First-principles data

Cs2Tl2BrCl5 (space group I4mm), -1.2% [100] uniaxial strain
functional: GGA-PBEsol
unit-cell parameter c: 11.32 Å
ρ_calc: 4.490 g/cm^3
⟨d_NN⟩: 2.873 Å
smallest first-neighbour distance of thallium: 2.605 Å
first-shell Tl bond distance (max.): 3.082 Å
⟨ε_⊥⟩: 0.469 %

ε-tantalum nitride (space group P-62m), (10-10) biaxial strain, ε = -0.75%
functional: r²SCAN
unit-cell parameter c: 2.891 Å
ρ_calc: 14.32 g/cm^3
⟨d_NN⟩: 2.078 Å
smallest first-neighbour distance of tantalum: 2.036 Å
first-shell Ta bond distance (max.): 2.162 Å
ε_⊥ (normal to the (10-10) plane): 0.524 %
measured: unstrained TaN (hexagonal, P-62m): density = 14.36 g/cm³ (theoretical density); unstrained TaN (ε, hexagonal, P-62m): a = 5.191, c = 2.906 Å

Li2PdH4 (space group I4/mmm)
functional: r²SCAN
remark: doubtful
unit-cell parameter c: 5.612 Å

calomel (mercurous chloride), (100) biaxial strain, ε = +1%
functional: r²SCAN+D3(BJ)
unit-cell parameter c: 11.15 Å
ρ_calc: 7.181 g/cm^3
first-shell Hg bond distance (max.): 2.577 Å
ε_⊥ (normal to the (100) plane): -1.819 %
measured: unstrained HgCl (I4/mmm): density = 7.15 g/cm³ (298 K); unstrained HgCl (calomel, tetragonal, I4/mmm): a = 4.45, c = 10.89 Å

Ag2PdPbO4 (space group I-4m2)
functional: GGA-PBEsol
remark: doubtful
unit-cell parameter c: 10.40 Å

CuSnO2 (space group P4mm)
functional: rev-vdW-DF2
remark: doubtful
unit-cell parameter c: 4.196 Å

titanium nitride (space group P63/mmc), -1% [11-20] uniaxial strain
functional: GGA-PBEsol
unit-cell parameter c: 10.51 Å
ρ_calc: 5.385 g/cm^3
⟨d_NN⟩: 2.113 Å
smallest first-neighbour distance of nitrogen: 2.102 Å
first-shell N bond distance (max.): 2.153 Å
⟨ε_⊥⟩: 0.195 %
measured: unstrained TiN (cubic (fcc), Fm-3m): density = 5.4 g/cm³

Ga3AlP3Sb (space group P3m1), (10-10) biaxial strain, ε = +3%
functional: GGA-PBEsol
unit-cell parameter c: 13.50 Å
ρ_calc: 4.047 g/cm^3
⟨d_NN⟩: 2.427 Å
smallest first-neighbour distance of antimony: 2.588 Å
first-shell Sb bond distance (max.): 2.704 Å
ε_⊥ (normal to the (10-10) plane): -1.780 %

Ni2Cu3Al3 (space group C2/m), (010) biaxial strain, ε = -1.5%
functional: r²SCAN
remark: doubtful
unit-cell parameter c: 6.104 Å
first-shell Ni bond distance (max.): 2.832 Å

Pd2CoNi (space group P-6m2)
functional: GGA-PBEsol
remark: doubtful
unit-cell parameter c: 8.350 Å

ScCu2PS2 (space group I4/mmm), -3% uniaxial strain along [100]
functional: GGA-PBEsol
unit-cell parameter c: 15.89 Å
ρ_calc: 4.217 g/cm^3
⟨d_NN⟩: 2.381 Å
smallest first-neighbour distance of sulfur: 2.285 Å
first-shell S bond distance (max.): 2.587 Å

HfFeCoNi (space group P4mm)
functional: GGA-PBEsol
remark: doubtful
unit-cell parameter c: 5.347 Å